Calculated properties

formula; case; theory; remark; result
substitutional Se on the Si site at the WSi2(110)/Si(111) interface; 1.95·10¹⁴ at./cm²; hybrid DFT (HSE06); "the contact is strongly strained; a lone dopant may differ; an idealized interface; the same calculation in r2SCAN failed its lab check"; "ΔE vs. main interface site (Si site, Si interior) 1.98 eV; substitutional impurity energy in the third atomic plane of silicon, referenced to the principal interface site 1.37 eV; site energy when replacing a host atom in the second silicon atomic layer, with the main interface site taken as zero 0.00 eV; relative energy (Si site in bulk-like WSi2 vs. main interface site) 3.31 eV"
Pt in place of W at the interface of WSi2(110) on Si(111); 1.95×10¹⁴ per cm²; DFT (r2SCAN); "another sort of site lies lower; the contact is strongly strained; a lone dopant may differ; an idealized interface; this method failed its lab check"; "ΔE vs. main interface site (Si site, Si interior) 0.65 eV; energy on the Si site in the first atomic layer of WSi2 relative to the main interface site -1.27 eV; relative energy (W site in the 2nd atomic layer of WSi2 vs. main interface site) 0.00 eV; relative energy (W site in bulk-like WSi2 vs. main interface site) 1.87 eV"
substitutional P on the Si site at the PdSi(001)/Si(111) interface; 1.3·10¹⁴ at./cm²; DFT (r2SCAN); "a nearly equal site gives another shift; an idealized interface; this method failed its lab check"; "ΔE vs. main interface site (Si site, Si interior) 0.69 eV; energy for Si-site substitution in the sixth atomic plane of Si with respect to the main interfacial site 0.57 eV; substitutional impurity energy in the third atomic plane of silicon, referenced to the principal interface site 0.31 eV; site energy when replacing a host atom in the second silicon atomic layer, with the main interface site taken as zero 0.10 eV; ΔE vs. main interface site (Si site, atomic layer 1 of Si) 0.10 eV; energy on the Si site in the first atomic layer of PdSi relative to the main interface site 0.00 eV"
Zn incorporated on Ge or Si sites at the boundary between the Si0.5Ge0.5 layer and the underlying Si(001); 1.69·10¹⁴ at./cm²; DFT (r2SCAN); the alloy is an ordered stand-in; "relative energy (Si site in the 2nd atomic layer of Si0.5Ge0.5 vs. main interface site) 0.00 eV; relative energy (Ge site in bulk-like Si0.5Ge0.5 vs. main interface site) 0.05 eV; relative energy (Si site in bulk-like Si0.5Ge0.5 vs. main interface site) -0.07 eV"
C in place of Ge or Si at the interface of Ge on Si0.25Ge0.75(001); 1.59×10¹⁴ per cm²; DFT (r2SCAN); the alloy is an ordered stand-in; "relative energy (Ge site in bulk-like Si0.25Ge0.75 vs. main interface site) 0.02 eV; relative energy (Si site in bulk-like Si0.25Ge0.75 vs. main interface site) 0.06 eV; energy change on moving the dopant from the main interface site to the Si site in the sixth atomic layer on the Si0.25Ge0.75 side 0.05 eV; site energy for Si-site substitution in the third atomic plane of Si0.25Ge0.75 (referenced to the main interfacial site) 0.02 eV; relative energy (Ge site in the 2nd atomic layer of Si0.25Ge0.75 vs. main interface site) 0.08 eV; relative energy (Si site in the 2nd atomic layer of Si0.25Ge0.75 vs. main interface site) 0.01 eV"
substitutional Ge on the Si site at the ZrSi(001)/Si(111) interface; 1.95·10¹⁴ at./cm²; hybrid DFT (HSE06); "the contact is strongly strained; an idealized interface; the same calculation in r2SCAN failed its lab check"; "ΔE vs. main interface site (Si site, Si interior) 0.13 eV; substitutional impurity energy in the third atomic plane of silicon, referenced to the principal interface site 0.13 eV; ΔE vs. main interface site (Si site, atomic layer 1 of Si) 0.00 eV; energy on the Si site in the first atomic layer of ZrSi relative to the main interface site 0.11 eV; relative energy (Si site in bulk-like ZrSi vs. main interface site) 0.37 eV"
B in place of Ge at the interface of NiGe(101) on Ge(111); 1.79×10¹⁴ per cm²; hybrid DFT (HSE06); "an idealized interface; the same calculation in r2SCAN failed its lab check"; "ΔE vs. main interface site (Ge site, Ge interior) 0.56 eV; substitutional impurity energy in the third atomic plane of germanium, referenced to the principal interface site 0.26 eV; ΔE vs. main interface site (Ge site, atomic layer 1 of Ge) 0.00 eV; relative energy (Ge site in bulk-like NiGe vs. main interface site) 0.81 eV"
Sb in place of Si at the interface of C54-TiSi2(311) on Si(111); 1.3×10¹⁴ per cm²; hybrid DFT (HSE06); "the contact is strongly strained; an idealized interface; the same calculation in r2SCAN failed its lab check"; "ΔE vs. main interface site (Si site, Si interior) 0.92 eV; substitutional impurity energy in the third atomic plane of silicon, referenced to the principal interface site 0.28 eV; site energy when replacing a host atom in the second silicon atomic layer, with the main interface site taken as zero 0.00 eV; energy difference between X_Si in bulk TiSi2 (C54) and the impurity at the main interface site (bulk minus interface) 0.47 eV"
Tl in place of Ge or Si at the interface of Ge on Si(001); 1.69×10¹⁴ per cm²; DFT (r2SCAN); -; "site energy when replacing a host atom in the second germanium atomic layer, with the main interface site taken as zero 0.00 eV; ΔE vs. main interface site (Ge site, Ge interior) -0.08 eV"
Ga in place of Si at the interface of TiSi(111) on Si(001); 1.12×10¹⁴ per cm²; DFT (r2SCAN); "an idealized interface; this method failed its lab check"; "ΔE vs. main interface site (Si site, Si interior) 0.91 eV; energy at the substitutional site in the seventh Si atomic layer relative to the main interface site 0.78 eV; substitutional impurity energy in the third atomic plane of silicon, referenced to the principal interface site 0.36 eV; ΔE vs. main interface site (Si site, atomic layer 1 of Si) 0.00 eV; relative energy (Si site in bulk-like TiSi vs. main interface site) 0.71 eV"
C in place of Si at the interface of Pt2Si(001) on Si(001); 1.69×10¹⁴ per cm²; DFT (r2SCAN); "another sort of site lies lower; the contact is strongly strained; a lone dopant may differ; an idealized interface; this method failed its lab check"; "ΔE vs. main interface site (Si site, Si interior) 0.35 eV; energy at the substitutional site in the seventh Si atomic layer relative to the main interface site 0.23 eV; substitutional impurity energy in the third atomic plane of silicon, referenced to the principal interface site 0.00 eV; site energy when replacing a host atom in the second silicon atomic layer, with the main interface site taken as zero 0.37 eV; ΔE vs. main interface site (Si site, atomic layer 1 of Si) 0.35 eV; relative energy (Pt site in bulk-like Pt2Si vs. main interface site) 2.66 eV"
Al(001)/Ge(001) interface with P on the Ge site; 1.55·10¹⁴ at./cm²; hybrid DFT (HSE06); "an idealized interface; the same calculation in r2SCAN failed its lab check"; "ΔE vs. main interface site (Ge site, Ge interior) 0.94 eV; substitutional impurity energy in the third atomic plane of germanium, referenced to the principal interface site 0.37 eV; ΔE vs. main interface site (Ge site, atomic layer 1 of Ge) 0.00 eV"
O as an interstitial at the interface of CoSi2(001) on Si(001), with half a plane of Co; 1.69×10¹⁴ per cm²; hybrid DFT (HSE06); "the contact is strongly strained; an idealized interface; the same calculation in r2SCAN failed its lab check"; "energy of the interstitial configuration in the interior of silicon, measured from the primary interface site 0.48 eV; ΔE (interface interstitial minus main interface site) 0.00 eV; energy of the interstitial configuration in the interior of the CoSi2 layer, measured from the primary interface site 1.60 eV"
interstitial Li at the Ge/Si(111) interface; 1.95·10¹⁴ at./cm²; hybrid DFT (HSE06); -; "energy of the interstitial configuration in the interior of silicon, measured from the primary interface site -0.05 eV; ΔE (interface interstitial minus main interface site) 0.00 eV; energy of the interstitial configuration in the interior of germanium, measured from the primary interface site 0.10 eV"
As in place of Ge or Si at the interface of C49-TiSi2(010) on Si0.5Ge0.5(001); 1.62×10¹⁴ per cm²; hybrid DFT (HSE06); "an idealized interface; the same calculation in r2SCAN failed its lab check"; "relative energy (Ge site in bulk-like Si0.5Ge0.5 vs. main interface site) 1.57 eV; site energy for Si-site substitution in the third atomic plane of Si0.5Ge0.5 (referenced to the main interfacial site) 1.04 eV; E(X_Si, first atomic layer of C49-TiSi2) − E(X, main interface site) 0.00 eV; impurity energy on the silicon sublattice deep inside C49-TiSi2, measured from the main interface site 1.36 eV"
As segregated at the SiO2/Si(001) interface on the Si site, roughened interface model; 1.69·10¹⁴ at./cm²; DFT (r2SCAN); "another sort of site lies lower; a nearly equal site gives another shift; energies inside the oxide are probably several eV too high; an idealized interface; this method failed its lab check"; "ΔE vs. main interface site (Si site, Si interior) 0.01 eV; energy for Si-site substitution in the sixth atomic plane of Si with respect to the main interfacial site 0.04 eV; substitutional impurity energy in the third atomic plane of silicon, referenced to the principal interface site 0.00 eV; ΔE vs. main interface site (Si site, atomic layer 1 of Si) 1.41 eV; site energy when replacing a host atom in the second silicon atomic layer, with the main interface site taken as zero 0.02 eV; relative total energy with the impurity replacing an interfacial O atom, main interface site as zero -0.26 eV"